r2SCAN+rVV10 with HSE06 band edges run on SnS/MoSSe bilayer (remark: this method failed a lab check: barrier for holes) finished: VBO (MoSSe relative to SnS) = -0.422 eV
HSE06 + spin-orbit coupling run on Hg0.125Zn0.6875Cd0.1875S0.3125Se0.6875/Ge on Ge(110) (remark: this method failed a lab check: barrier for electrons) finished: CBO (Ge relative to Hg0.125Zn0.6875Cd0.1875S0.3125Se0.6875) = 0.359 eV
r2SCAN with HSE06 band edges run on NiAl on a GaP(001) substrate (remark: this method failed a lab check: a barrier's change between two contacts on one III–V crystal; this method failed a lab check: a barrier's change between two nitrides or other such compounds on Si or Ge) finished: n-type Schottky barrier height = 1.16 eV, p-type Schottky barrier height = 1.07 eV
r2SCAN run on a-SiO2/mostly crystalline HfO2 interface with a 75/25 Zr/Sr mixed-oxide layer (remark: a learned potential made the glass) finished: threshold voltage shift ΔVth = -0.429 V, added thickness = 2.624 Å, formation energy E_f per cation (crystalline oxide reference) = -0.034 eV
r2SCAN with HSE06 band edges run on a-HfSiO4 with a crystalline Ti3NbN4 overlayer (remark: a learned potential made the glass; doubtful) finished: p-type Schottky barrier height = 4.774 eV
r2SCAN+rVV10 with HSE06 band edges run on monolayer PdS2 on TiN(110) (remark: the sheet didn't stay whole; this method failed a lab check: a barrier's change between two contacts, against spectra) finished: n-type Schottky barrier height = 0.832 eV, p-type Schottky barrier height = 1.405 eV
r2SCAN+rVV10 run on Pd(001)/spinel-structured MgGa2O4(001) stack (remark: this method failed a lab check: a work of adhesion's change between two substrates) finished: interfacial cleavage energy = 1.14 J m-2, work of adhesion (lesser of the work of separation and twice the metal surface energy) = 1.14 J m-2, wetting angle θ = 117 degrees
r2SCAN+rVV10 with HSE06 band edges run on ZnAl2Se4(100) grown on InN(10-10) finished: VBO (ZnAl2Se4 relative to InN) = -0.24 eV, CBO (ZnAl2Se4 relative to InN) = 2.31 eV
r2SCAN+rVV10 run on film of trigonal La2O3(0001) on Bi4O7(010) finished: work of separation (WoS) = 0.65 J m-2, closest atomic contact across the interface = 2.24 Å, interface dipole = 1.56 eV
r2SCAN+rVV10 run on Na(110)/scheelite-structured LiYF4(112) stack (remark: this method failed a lab check: a work of adhesion's change between two substrates) finished: interfacial cleavage energy = 0.28 J m-2, work of adhesion (lesser of the work of separation and twice the metal surface energy) = 0.28 J m-2, wetting angle θ = 85 degrees
r2SCAN+rVV10 run on Fm-3m CoSi2(110) on C2/c VS4(010) (remark: this method failed a lab check: work of separation) finished: work of separation (WoS) = 1.01 J m-2
r2SCAN+rVV10 run on film of Te(10-10) on RbSmO2(0001) finished: work of separation (WoS) = 0.35 J m-2, closest atomic contact across the interface = 3.67 Å, interface dipole = 2.70 eV
r2SCAN+rVV10 with HSE06 band edges run on MgSe(100) covered by Cu(100) (remark: this method failed a lab check: a barrier's change between two metals on one substrate) finished: n-type Schottky barrier height = 0.49 eV, p-type Schottky barrier height = 2.05 eV
r2SCAN run on PtSi(001)/Si(001) junction with Sc replacing Pt at the interface, 0.84×10¹⁴ atoms/cm² (remark: another sort of site lies lower; the Fermi level reaches a band edge; an idealized interface; this method failed its lab check) finished: n-type Schottky barrier ΦBn = 0.74 eV, φB,p = 0.04 eV
r2SCAN+rVV10 with HSE06 band edges run on NdN(100) covered by AlB2-type YSi2(10-10) (remark: this method failed a lab check: a barrier's change between two metals on one substrate; 4f levels left out) finished: n-type Schottky barrier height = -0.26 eV, p-type Schottky barrier height = 0.76 eV
r2SCAN+rVV10 run on film of SrWO4(101) on HfGeO4(001) finished: work of separation (WoS) = 0.63 J m-2, closest atomic contact across the interface = 2.17 Å, interface dipole = -1.28 eV
HSE06 run on P-4m2 InGaAs2(100) [zincblende (110)] on P-4m2 AlGaAs2(100) [zincblende (110)] (remark: not checked against measurements) finished: VBO (InGaAs2 relative to AlGaAs2) = 0.41 eV, CBO (InGaAs2 relative to AlGaAs2) = -0.77 eV
r2SCAN run on Ho on a CdTe(001) substrate finished: interfacial energy per unit area (γ_int) = -1.67 J m-2
r2SCAN+rVV10 with HSE06 band edges run on Mg2Si(111) covered by MoN(10-11) (remark: this method failed a lab check: a barrier's change between two metals on one substrate) finished: n-type Schottky barrier height = -0.04 eV, p-type Schottky barrier height = 0.57 eV
r2SCAN+rVV10 run on P63/mmc NiSb(10-11) on P-3m1 SrZn2As2(0001) finished: closest atomic contact across the interface = 2.32 Å, interface dipole = -0.02 eV
r2SCAN+rVV10 run on film of YRh2(100) on monoclinic HfZrO4(001) [ferroelectric hafnia (100)] (remark: this method failed a lab check: work of separation) finished: work of separation (WoS) = 2.35 J m-2
r2SCAN+rVV10 run on TiAl(101) on Al-ended Ti3AlC2(0001) (312 MAX structure) finished: interfacial cleavage energy = 3.11 J m-2, work of adhesion (lesser of the work of separation and twice the metal surface energy) = 3.11 J m-2, wetting angle θ = 59 degrees, metal–substrate distance = 2.35 Å
r2SCAN+rVV10 run on film of NbSi2(10-11) on Nb2C(100) finished: work of separation (WoS) = 4.17 J m-2, closest atomic contact across the interface = 1.96 Å, contact potential difference (CPD) = 1.59 eV
r2SCAN+rVV10 run on film of CaAgP(0001) on Sc2O2S(0001) finished: work of separation (WoS) = 0.59 J m-2, closest atomic contact across the interface = 2.38 Å, interface dipole = -0.59 eV
r2SCAN+rVV10 run on monolayer SnS/Au(111) interface finished: rigid work of separation = 0.908 J m-2, interlayer spacing at the contact = 2.673 Å, WF of the contact = 5.258 eV, sheet-induced vacuum level shift = -0.921 eV
r2SCAN+rVV10 with HSE06 band edges run on Sb(0001)/B-type pentoxide-structured Nb2O5(100) stack finished: n-type Schottky barrier height = 0.37 eV
r2SCAN+rVV10 run on film of hexagonal C(0001) on CrN(100) (remark: this method failed a lab check: work of separation) finished: work of separation (WoS) = 0.53 J m-2
r2SCAN+rVV10 run on film of Mo2N(101) on GaSe(0001) (P63/mmc) finished: closest atomic contact across the interface = 2.52 Å, interface dipole = -1.08 eV
r2SCAN+rVV10 run on Im-3m Nb(110) on Ia-3d Y3Al5O12(110) finished: closest atomic contact across the interface = 1.98 Å
r2SCAN with HSE06 band edges run on NbPt2 on an AlGaSb2(001) substrate (remark: this method failed its lab check) finished: n-type Schottky barrier height = 0.54 eV, p-type Schottky barrier height = 0.31 eV
HSE06 run on Pt in place of Ti at the interface of C54-TiSi2(311) on Si(111), 1.3×10¹⁴ per cm² (remark: another sort of site lies lower; the contact is strongly strained; an idealized interface; the same calculation in r2SCAN failed its lab check) finished: relative energy when substituting for Si in the first Si atomic layer (main interface site = 0) = -0.85 eV, site preference energy relative to the main interface site, Ti-substitutional, first atomic layer of C54-TiSi2 = 0.00 eV, relative energy of a dopant substituting for Ti in bulk C54 TiSi2 (main interface site = 0) = 1.49 eV
r2SCAN+rVV10 run on bilayer of CoTe (remark: this method failed a lab check: work of separation) finished: reversible work of separation per unit interface area = 0.346 J m-2